Calculated properties

We ran HSE06 on CsNa₂AgO₂ [Fmmm, No. 69] and found that its computed energy gap is 3.19 eV. We ran HISS on the (100) face of LaPtGe₃ [P2/m, No. 10] (8.5-Å-thick slab) and found that its computed energy gap is 0.00 eV. When the (110) face of Ti₃Cu₂Al₄ [C2/m, No. 12] (11.2-Å-thick slab) is calculated with HISS, the computed energy gap is 0.00 eV. We ran r²SCAN on Sc₈BiSbTe₆ [Immm, No. 71] and found that its computed energy gap is 0.00 eV. When the (10-11) face of Pd₇Ag₆ [R-3m, No. 166] (4.4-Å-thick slab) is calculated with PBEsol, the computed energy gap is 0.00 eV. We ran HSE06 on a slab model of the (0001) surface of Co₂Se₃ (approx. thickness 10 Å, Mn instead of the outermost Co) and found that its computed energy gap is 0.00 eV. We ran HSE12s on the (10-11) face of Mo₃N₂ [R-3m, No. 166] (4.9-Å-thick slab) and found that its computed energy gap is 0.00 eV. We ran HSE06 on the (11-20) surface of CsHgTlCl6 [P312] (3.4 Å film) and found that its computed energy gap is 4.47 eV.